DFT results

With LAK on r2SCAN geometries, we obtain for an O atom (bonded to 2 In and 2 Zn at 1.86 to 2.22 Å) in amorphous phase of In-Ga-Zn-O with 2:1:1 cation stoichiometry (no defects, quench #4) (remark: such values missed their lab check; a learned potential made the glass) a quadrupole coupling C_Q of ¹⁷O of -1.75 MHz.
With HSE06 on r2SCAN geometries, we obtain for an In atom (bonded to 5 O; 2.58 Å from the defect) at an O vacancy holding two H (charge +2; as one H on metal and a hydroxyl; the missing O was bonded to 4 In; nearest metals In at 2.1 Å, In at 2.5 Å, In at 2.8 Å, In at 2.9 Å and In at 3.5 Å) in amorphous In2O3 (remark: such values missed their lab check, which had only other elements; a learned potential made the glass) a quadrupole coupling C_Q of ¹¹⁵In of 372 MHz.
Calculations on O vacancy in amorphous In–Ga–Zn–O with a cation ratio In:Ga:Zn of 1:4:1 (sample #6, 174 atoms) with DD-PBE0 (remark: a learned potential made the glass; not checked against measurements) yield a transition level below conduction band (+2/0, between each charge's most stable site) of 0.74 eV.
Calculations on *NH3 → *NH2 + *H on NH*-precovered Ir(111), 5.8 NH* nm⁻² (1.03 nm² surface supercell) with RPBE//rev-vdW-DF2 yield an activation barrier from the adsorbed reactant of 1.09 eV, a reverse activation barrier from the separately adsorbed products of 0.64 eV, an energy of the transition state relative to the gas-phase reactant of 1.05 eV and an energy of the transition state less that on the clean surface, both relative to the gas of 0.41 eV.
With r2SCAN ΔSCF on HSE06 geometries, we obtain for an O atom (bonded to 2 Si at 1.62 to 1.66 Å with an angle of 156°; 2.5 Å from the defect's centre; 0.3 Å into the amorphous SiO2 from the interface) at an O vacancy (charge 0; 0.5 Å into the amorphous SiO2 from the interface) in a stack of SiO2 on (001)-oriented Si (remark: atoms' shifts narrowly missed their lab check; one small model of the interface) a core-level O 1s binding-energy shift (relative to the same atom without the defect) of -0.22 eV.
With RPBE//rev-vdW-DF2, we obtain for the reaction CH3C(CH)N* → CH2C(CH)N* + H* on Mo(111) an activation barrier from the adsorbed reactant of 1.06 eV.
With ωB97M-V//ωB97X-D3(BJ), we obtain for the gas-phase dissociation CoCl2(OH2)⁻ (in loosely held pieces) → CoCl(OH2)⁻ (as loosely held pieces) + Cl (remark: not checked against measurements; a ground state's spin is unsure) a dissociation energy at 0 K of 5.27 eV.
Calculations on silicon–bromine bond cleavage by HF in aqueous media on a halogen-etched silicon surface modeled as a Si(SiH3)3–Br cluster (associative pathway, 2 additional explicit waters, etchant concentration 1 mol/L) with LC-ωPBE-D3(BJ)/SMD//B3LYP-D4 (remark: this method missed its lab check) yield a Gibbs energy of the reactant complex relative to the separated reactants (25 °C) of 30.1 kJ/mol, a Gibbs energy of the first transition state relative to the separated reactants (Si-F forms and H transfer, 25 °C) of 35.8 kJ/mol, a Gibbs energy of the intermediate relative to the separated reactants (adduct, 25 °C) of 20.9 kJ/mol, a Gibbs energy of the second transition state relative to the separated reactants (Si-Br breaks and H transfer, 25 °C) of 54.4 kJ/mol and a Gibbs energy of the product complex relative to the separated reactants (25 °C) of 7.7 kJ/mol.
With B2GP-PLYP-D3(BJ)//ωB97X-D3(BJ), we obtain for ion-pair production in the gas phase (e + SiF(OH) → Si(OH)⁺ + F⁻ + e) (remark: not checked against measurements) a thermochemical threshold energy at 0 K of 9.70 eV.
With r2SCAN-D4//PBE0-D3(BJ), we obtain for the gas-phase reaction SnMe3(NMe2) → SnHMe3 + MeN=CH2 (remark: not checked against measurements) an activation enthalpy at 298 K (one step) of 232.5 kJ/mol.
Calculations on wz-AlN (film orientation (0001), biaxial strain 0%, switching path: uniform, via layered hexagonal) with PBEsol (remark: not checked against measurements) yield a switching barrier of 397.0 meV per formula unit.
Calculations on a vacant aluminum site in AuAl (No. 11) (2e Al site with nearest neighbour Au at 2.59 Å (β = 92°)) with RPBE + dilute-defect thermodynamics (remark: not checked against measurements) yield an effective formation energy at low temperature (stoichiometric crystal) of 0.65 eV.
With rev-vdW-DF2//r2SCAN+rVV10, we obtain for InMe3 adsorbed on Si(100)-(2×1), with one F on each dimer atom (not dissociated, surface concentration 0.85E14 cm-2) (remark: not checked against measurements; at best metastable, as a reacted form is lower in r2SCAN+rVV10) an adsorption energy (negative if bound) of -0.35 eV.
With HSE06, we obtain for a near-interface Si dangling bond with two Si and one Ge back-bonds at SiO2 on Si-strained Si0.75Ge0.25(110) (0.8 Å into the Si0.75Ge0.25 from interface 2, total charge 0, reaction: Si• + H2 → Si-H + H) (remark: one path at one site in one model; the released atom ends up bonded, not free; this method missed its lab check) a forward barrier of 0.99 eV, a reverse barrier of 0.35 eV and a reaction energy (final less initial state) of 0.64 eV.
With r²SCAN, we obtain for the L12 Al3Sc Σ5 (210)[001] symmetric tilt boundary with Cu replacing Sc (boundary loaded with 2.68 solute atoms per nm²) a shortest Cu-Al distance of 2.52 Å, a shortest Cu-Sc distance of 2.83 Å and an expansion normal to the boundary, relative to the clean one of -0.10 Å.
With HSE06-D3(BJ)//r2SCAN+rVV10, we obtain for bis(cyclopentadienyl)dimethylhafnium adsorbed on β-Si3N4(0001) with 6.0 OH and 6.0 NH per nm² (1.50 nm² cell) (remark: not checked against measurements; the slab has a lower form) a molecular adsorption energy (negative if bound) of -0.78 eV.